[PBEsol ΔSCF on r2SCAN+rVV10 geometries] SiO2(101) (α-cristobalite, single SiOH: 4.9 nm⁻²), O atom (in CHMnO2; bonded to C; accepting an H bond from O) of the adsorbed product of the step O-Mn(EtCp)* + HCOOH → O-Mn(O2CH)* + EtCpH (earlier: Mn(EtCp)2 binds at O-H and loses EtCp as EtCpH), adsorption density 0.61 nm⁻² (remark: not checked against measurements; the product may have lower forms): O 1s binding energy minus that of O bonded to C in gaseous HCOOH = -1.19 eV